Simulation summary

[TASK] Al4CO4 (I-4): computed energy gap = 5.15 eV
[r²SCAN] Al2GaP3 (I-4m2), at 1 GPa: volume change = -1.064 %
[rev-vdW-DF2] BaAsSi (P-6m2): density of electronic states g(E) within roughly 0.2 eV on either side of the Fermi level = 0.459 states/eV per atom, mean carrier speed at the Fermi energy = 6.668 10⁵ m/s
[PBEsol] GaInMo2O8 (Imm2): average volume per atom = 11.3 Å³/atom
[LC-ωPBE] WAlInO6 (P-31c) (remark: doubtful: the run may have ended in a false, metastable or unconverged electronic or spin state): computed energy gap = 9.73 eV
[SevenNet-0 (machine-learned potential)] Cd3SSeTe (Cm): frequency of the lowest Γ-point optical mode (negative values denote imaginary frequencies) = 39.46 cm-1
[r²SCAN] ordered PbGe0.5Si3.5 (R3m): density of electronic states g(E) within roughly 0.2 eV on either side of the Fermi level = 0.088 states/eV per atom
[r²SCAN] ZnHgMgSe3 (Pmm2): direction-averaged hole mass mh (harmonic mean) = 0.320 m_e
[PBEsol] TaMgGe (P4/nmm) (remark: without LO-TO splitting): highest Γ-point phonon frequency = 283 cm-1
[r²SCAN] Ca5VO6 (C2/m), +1% uniaxial strain along [010] (remark: not the ground state): total magnetic moment per atom = 0.25 μB per atom
[WC] Zn2Mg2S3Te (P3m1) (remark: without LO-TO splitting): highest Γ-point phonon frequency = 392 cm-1
[MACE-MPA-0 (machine-learned potential)] GaPt6Ge (I-42m): formation energy from the elements = -0.40 eV atom⁻¹
[LDA] AgHSe (Aem2), +3% biaxial strain in the (100) plane: frequency of the lowest Γ-point optical mode (negative values denote imaginary frequencies) = 36.83 cm-1
[PBEsol] Bi2AsSe (C2/m): average volume per atom = 26.8 Å³/atom
[PBEsol] LaCuGe3 (I4mm): incompressibility = 89 GPa
[PBEsol+D3] CdCu2SiSe2Te2 (C2): direction-averaged hole mass mh (harmonic mean) = 0.132 m_e
[r²SCAN] HfAl2MgO6 (R3), on the lattice of MgGa2HfO6: computed energy gap = 5.63 eV
[rev-vdW-DF2] Mg3PdGa2Al3 (P-62m): density of electronic states g(E) within roughly 0.2 eV on either side of the Fermi level = 0.343 states/eV per atom
[TM] Hf4Zr4SiGe3 (I4mm), on the lattice of Zr4Ti4SiGe3: density of electronic states g(E) within roughly 0.4 eV on either side of the Fermi level = 0.619 states/eV per atom
[TM] Ga3InAs2N2 (Pm): density of electronic states g(E) within roughly 0.4 eV on either side of the Fermi level = 0.096 states/eV per atom
[HSE06] GePb2Te3 (P-3m1): frequency of the lowest Γ-point optical mode (negative values denote imaginary frequencies) = -52.43 cm-1
[mBEEF] Ba2Nb2O7 (C2/m), +1.5% uniaxial strain along [010]: average volume per atom = 20.6 Å³/atom
[HSE06+D3(BJ)] Y2O2IBr (C2/m): formation energy from the elements = -3.19 eV atom⁻¹
[HSE06] Rb2NaTa3O9 (P-3m1): mass density = 7.629 g/cm^3, mean nearest-neighbour (NN) spacing = 2.162 Å, a-axis length = 5.657 Å, unit-cell parameter c = 6.916 Å, average distance from the Rb site to its 12 nearest neighbors = 2.835 Å
[r²SCAN] ZnMgCa (I4mm), on the lattice of CaMgCu: electrical resistivity at 300 K = 13.8 μΩ cm
[SevenNet-0 (machine-learned potential)] NiRu2Y3 (P4/mmm), +1% biaxial strain in the (110) plane: average volume per atom = 19.9 Å³/atom
[HSE06] WPt2Cu (P4/mmm), +0.75% biaxial strain in the (100) plane (remark: without LO-TO splitting): highest Γ-point phonon frequency = 205 cm-1
[PET-OMAD-S (machine-learned potential)] SnPbS2 (P4/mmm) (remark: without LO-TO splitting): highest Γ-point phonon frequency = 139 cm-1
[r²SCAN] Y2H2SOSe2 (Pm): direction-averaged hole mass mh (harmonic mean) = 0.831 m_e, highest phonon frequency at q = 0 for the cell used in the calculation = 3715 cm-1
[r²SCAN] Cu2YLaO2Te2 (P4mm): frequency of the lowest Γ-point optical mode (negative values denote imaginary frequencies) = 33.84 cm-1
[r²SCAN] NiRh2YB (P4/mmm), +1% uniaxial strain along [100] (remark: without LO-TO splitting): highest Γ-point phonon frequency = 530 cm-1
[r²SCAN] ThLi2Rb2O4 (C2/m), +1.5% biaxial strain in the (010) plane: E_strain = 2.821 meV per atom, average in-plane stress (σxx + σyy)/2 (tensile > 0) = 1.803 GPa